First-principles data

[hybrid DFT (HSE06)] MgHg2SSe2 (Cmc21), (010) surface, 3.6 Å film: surface energy per unit area = 0.21 J/m²
[PET-OMAD-S (machine-learned potential)] (11-20)-oriented CuPt-ordered InGaSb2 surface, 6.7 Å film: surface energy per unit area = 0.45 J/m²
[OFR2] (110)-oriented RbKCl2 surface (Fm-3m), 10.8 Å film (remark: doubtful: it includes the strain energy of another functional's geometry): surface energy per unit area = 0.24 J/m²
[HSEsol] (110)-oriented Ti5Mo surface (P-1), 7.9 Å film (remark: doubtful: it includes the strain energy of another functional's geometry): surface energy per unit area = 2.62 J/m²
[TM] Ti2NbZn (I4/mmm), (100) surface, 5.9 Å film (remark: doubtful: it includes the strain energy of another functional's geometry): surface energy per unit area = 2.27 J/m²
[r2SCAN+rVV10] (001)-oriented Ba2Pb surface (Pnma), 15.9 Å film: surface energy per unit area = 0.84 J/m²
[DFT (r2SCAN)] (010)-oriented Pd3CuGa2 surface (Ibam), 13.1 Å film: surface energy per unit area = 1.17 J/m²
[HISS] (010)-oriented B5P2AsSb2 surface (Imm2), 6.8 Å film (remark: doubtful: it includes the strain energy of another functional's geometry): surface energy per unit area = 1.54 J/m²
[r2SCAN+SOC] (110)-oriented BaPdIn surface (P213), 10.1 Å film: surface energy per unit area = 0.62 J/m²
[hybrid DFT (HSE06)] (001)-oriented TaV2Si6 surface (C222), 6.4 Å film (remark: doubtful: it includes the strain energy of another functional's geometry): surface energy per unit area = 2.44 J/m²
[r2SCAN+rVV10] RuNi4Al5 (C2/m), (100) surface, 11.8 Å film: surface energy per unit area = 2.34 J/m²
[DFT (r2SCAN)] (110)-oriented TiCo8 surface (I4/mmm), 10.5 Å film (remark: doubtful): surface energy per unit area = 2.53 J/m²
[DFT (PBEsol)] (11-20)-oriented InAl2PSb2 surface (P3m1), 6.4 Å film: surface energy per unit area = 0.54 J/m²
[DFT (r2SCAN)] (100)-oriented RhCo2Pt surface (I-4m2), 5.5 Å film: surface energy per unit area = 2.28 J/m²
[DFT (r2SCAN)] (001)-oriented Ca6Zn5Sn surface (Immm), 7.7 Å film: surface energy per unit area = 0.76 J/m²
[hybrid DFT (HSE06)] (100)-oriented BaMgS2 surface (Pnma), 7.1 Å film: surface energy per unit area = 0.55 J/m²